{"compound": "ZrTaN2", "space_group": "P-3m1", "method": "PET-OMat-S (machine-learned potential)", "remark": "without LO-TO splitting", "highest-frequency Γ mode without LO–TO splitting [cm-1]": 515}
{"compound": "CaMgNH", "space_group": "I-4m2", "method": "PET-MAD-S 1.6 (machine-learned potential)", "remark": "without LO-TO splitting", "highest-frequency Γ mode without LO–TO splitting [cm-1]": 1039}
{"compound": "Ge3Si", "space_group": "P-4m2", "system": "-1% uniaxial strain along [001]", "method": "rev-vdW-DF2", "remark": "without LO-TO splitting", "highest-frequency Γ mode without LO–TO splitting [cm-1]": 383}
{"compound": "SnSi5Ge6", "space_group": "C2", "method": "r2SCAN", "remark": "without LO-TO splitting", "highest-frequency Γ mode without LO–TO splitting [cm-1]": 408}
{"compound": "InGa3Se3S", "space_group": "P3m1", "system": "ε_[1-100] = +4.5%, uniaxial", "method": "PBE+D3(BJ)", "remark": "without LO-TO splitting", "highest-frequency Γ mode without LO–TO splitting [cm-1]": 294}
{"compound": "Ga2PSb", "space_group": "P-4m2", "system": "+1.5% biaxial (001) strain at constant perpendicular cell length", "method": "PET-MAD-S 1.6 (machine-learned potential)", "remark": "without LO-TO splitting", "highest-frequency Γ mode without LO–TO splitting [cm-1]": 313}
{"compound": "Mg2TlAlBr8", "space_group": "Cmmm", "method": "PET-MAD-S 1.6 (machine-learned potential)", "remark": "without LO-TO splitting", "highest-frequency Γ mode without LO–TO splitting [cm-1]": 309}
{"compound": "spinel Y2ZnSe4", "method": "r2SCAN", "remark": "without LO-TO splitting", "highest-frequency Γ mode without LO–TO splitting [cm-1]": 241}